DFT results

Crystal & Symmetry & Case & Functional & Remark & Result \\
\hline
intermetallic Al2Y & Fd-3m & Y interstitial (Y_i) & RPBE & the same calculation in r2SCAN missed its lab check on diffusion in compounds; its lowest form is Y on Al's site plus Al interstitial; a lower path may exist & migration barrier 1.59 eV; activation energy of diffusion, formation plus migration (stoichiometric crystal at 300 °C) 6.12 eV; migration barrier counted from the lowest metastable state on its path 0.11 eV \\
the Sc adatom on Al/Sc-terminated L12 Al3Sc(111) & - & ideal cut & RPBE & the same calculation in r2SCAN missed its lab check on pure metals' adatoms & migration barrier 0.48 eV; activation energy of diffusion, formation plus migration (stoichiometric crystal at 300 °C) 1.98 eV \\
alpha-quartz GeO2 & P3121 & Cu migration by the interstitial mechanism, path: the lowest for long-range travel along one line, charge +1 & r2SCAN & not checked against measurements & migration barrier 0.23 eV; migration volume (positive if pressure raises the barrier) 1.7 Å³; slope of the migration barrier with tensile biaxial strain in the (001) plane -13 meV/%; slope of the migration barrier with tensile strain under uniaxial stress along [100] (minimum over orientations) -24 meV/%; slope of the migration barrier with tensile strain under uniaxial stress along [100] (maximum over orientations) 7 meV/% \\
monoclinic zirconia & P2_1/c & Vac_Zr-mediated Ge_Zr diffusion, path: the lowest for long-range travel along one line, charge -4 & HSE06 & not checked against measurements & migration barrier 2.71 eV \\
ditantalum nitride (Ta2N) & P-31m & W_i diffusion & optB86b-vdW on r2SCAN geometries & not checked against measurements; a lower, disordered structure isn't counted & migration barrier (within the (001) plane) 0.93 eV; migration barrier (in all three dimensions) 1.21 eV; solution energy at the highest saddle (against bulk W) 9.64 eV \\
low quartz (silica) & - & Na_i diffusion, path: the lowest for long-range travel along one line, charge +1 & PBEsol & not checked against measurements & migration barrier 0.06 eV; migration volume (positive if pressure raises the barrier) 1.1 Å³; slope of the migration barrier with tensile biaxial strain in the (001) plane -4 meV/%; slope of the migration barrier with tensile strain under uniaxial stress along [100] (minimum over orientations) -29 meV/%; slope of the migration barrier with tensile strain under uniaxial stress along [100] (maximum over orientations) 12 meV/% \\
pentatitanium trisilicide (Ti5Si3) & P6_3/mcm & Ti_Si-V_Si pair & r2SCAN & this method missed its lab check on diffusion in compounds; uses lower magnetic states in which it wasn't relaxed & migration barrier (along c) 2.32 eV; activation energy of diffusion, formation plus migration (along c, stoichiometric crystal at 300 °C) 5.77 eV; migration barrier counted from the lowest metastable state on its path (along c) 2.26 eV \\
titanium aluminum nitride (TiAlN2) & I4_1/amd & W_i diffusion, alloy with ordered site occupancies & HSE06 on r2SCAN geometries & not checked against measurements; a hybrid on so coarse a k-mesh is unreliable in a metal & migration barrier (along [100]) 2.87 eV \\